DFT results

[r2SCAN] polar orthorhombic (Pca21) ZrO2 with La on 9.38% of the cation sites and V on 9.38% of the cation sites, stress-free, one quasi-random Zr26La3V3O64 cell, single domain, axis 1 the long one and 3 along the polarization as counted from fluorite (remark: not checked against measurements; the polar phase is strongly distorted): 33 component of the piezoelectric stress tensor e = -1.89 C/m2, 31 component of the piezoelectric stress tensor e = -3.53 C/m2, 32 component of the piezoelectric stress tensor e = -2.58 C/m2, 15 component of the piezoelectric stress tensor e = -0.36 C/m2, 24 component of the piezoelectric stress tensor e = 0.99 C/m2
[PBEsol] wurtzite-type GaN with calcium substituted on 8.33% and titanium on 8.33% of the cation sites, (0001) film, 0% biaxial strain, one Ga40Ca4Ti4N48 SQS, single-domain (remark: not checked against measurements): 33 component of the piezoelectric stress tensor e = 1.15 C/m2, 31 component of the piezoelectric stress tensor e = -0.33 C/m2, 15 component of the piezoelectric stress tensor e = -0.28 C/m2, e31,f = -0.74 C/m2
[r2SCAN+rVV10] polar orthorhombic Hf0.5Zr0.5O2 (space group Pca2_1) with 3.12% of the cations replaced by Y and 1.56% of the anions replaced by F, zero stress, single Zr16Hf15YO63F SQS, single domain, axis 1 ∥ long axis, axis 3 ∥ P (fluorite reference) (remark: not checked against measurements): 33 component of the piezoelectric stress tensor e = -1.50 C/m2, 31 component of the piezoelectric stress tensor e = -1.57 C/m2, 32 component of the piezoelectric stress tensor e = -1.63 C/m2, 15 component of the piezoelectric stress tensor e = -0.24 C/m2, 24 component of the piezoelectric stress tensor e = 0.67 C/m2
[LDA] ZnO (wurtzite), Ca content 25% of cation sites, (0001) film, +2% biaxial strain, one Zn36Ca12O48 SQS, single-domain (remark: not checked against measurements): 33 component of the piezoelectric stress tensor e = 2.00 C/m2, 31 component of the piezoelectric stress tensor e = -0.54 C/m2, 15 component of the piezoelectric stress tensor e = -0.35 C/m2, e31,f = -2.08 C/m2
[PBEsol] polar o-ZrO2 co-doped on the cation sublattice with Si (3.12%) and Sn (3.12%), zero stress, single Zr30SiSnO64 SQS, single domain, axis 1 ∥ long axis, axis 3 ∥ P (fluorite reference) (remark: not checked against measurements): 33 component of the piezoelectric stress tensor e = -1.93 C/m2, 31 component of the piezoelectric stress tensor e = -2.29 C/m2, 32 component of the piezoelectric stress tensor e = -2.07 C/m2, 15 component of the piezoelectric stress tensor e = -0.41 C/m2, 24 component of the piezoelectric stress tensor e = 1.12 C/m2
[PBEsol] polar orthorhombic (Pca21) Hf0.25Zr0.75O2 with Ga on 6.25% of the cation sites and compensating vacancies on 1.56% of the O sites, stress-free, one quasi-random Zr23Hf7Ga2O63 cell, single domain, axis 1 the long one and 3 along the polarization as counted from fluorite (remark: not checked against measurements): 33 component of the piezoelectric stress tensor e = -1.18 C/m2, 31 component of the piezoelectric stress tensor e = -1.19 C/m2, 32 component of the piezoelectric stress tensor e = -1.66 C/m2, 15 component of the piezoelectric stress tensor e = -0.22 C/m2, 24 component of the piezoelectric stress tensor e = 1.00 C/m2
[r2SCAN+rVV10] polar orthorhombic (Pca21) ZrO2 with Al on 3.12% of the cation sites and Cl on 1.56% of the anion sites, stress-free, one quasi-random Zr31AlO63Cl cell, single domain, axis 1 the long one and 3 along the polarization as counted from fluorite (remark: not checked against measurements): 33 component of the piezoelectric stress tensor e = -1.82 C/m2, 31 component of the piezoelectric stress tensor e = -2.04 C/m2, 32 component of the piezoelectric stress tensor e = -2.08 C/m2, 15 component of the piezoelectric stress tensor e = -0.33 C/m2, 24 component of the piezoelectric stress tensor e = 0.68 C/m2